First-principles data

amorphous HfO2 with 6.7 OH per nm², O atom (in CH2O; bonded to C, and to 2 Hf of the surface) of reacted HCHO (turned into CH3O2 (with OH from the slab, on Hf)), coverage 0.84 per nm² by r²SCAN on r²SCAN+rVV10 geometries (remark: one small patch, and a learned potential made the glass; other products may be lower) -> ground-state Bader charge of O -1.26 e, atoms-in-molecules (AIM) charge on O with the core vacancy present and its charge counted -0.74 e, change in adsorbate Bader electron population from the ground state to the core-hole state (overestimates electron transfer) 0.37
amorphous SiO2 with 4.1 OH per nm², surface O atom (bonded to Si, and to Si of the adsorbate; 0.4 Å below the adsorbate-free surface's top heavy atom) beside the adsorbed product of the step O-H* + SiMe2(NMe2)2 → O-SiMe2(NMe2)* + HNMe2, coverage 0.69 per nm² by r²SCAN on r²SCAN+rVV10 geometries (remark: one small patch, and a learned potential made the glass; the surface is metastable, as it has a lower form; the product may have lower forms) -> ground-state Bader charge of O -1.63 e, atoms-in-molecules (AIM) charge on O with the core vacancy present and its charge counted -0.90 e
rhombohedral LaAlO3 [R-3c], vacancy of La next to a vacancy of O, charge -1 by r²SCAN -> mean Bader charge on 2 O atoms at 2.4 Å from the defect centre -1.56 e, mean Bader charge on 2 O atoms at 2.5 Å from the defect centre -1.56 e, mean Bader charge on 2 Al atoms at 2.5 Å from the defect centre 2.48 e, mean Bader charge on 2 O atoms at 3.0 Å from the defect centre -1.55 e, mean Bader charge on 2 La atoms at 3.1 Å from the defect centre 2.14 e, mean Bader charge on 4 O atoms at 3.4 Å from the defect centre -1.57 e
a-HfO2 with Ru(0001) top and bottom electrodes, O atom (bonded to 2 Hf at 2.04 to 2.25 Å and 2 Ru at 2.17 to 2.21 Å; 1.7 Å into the amorphous HfO2 from the electrode's outer plane) in a stack by r²SCAN (remark: one small model of the interface; the stack has a lower, rebuilt form) -> ground-state Bader charge of O -1.22 e, number of screening electrons drawn onto the core-hole atom in states within roughly 1 eV of the Fermi energy -0.03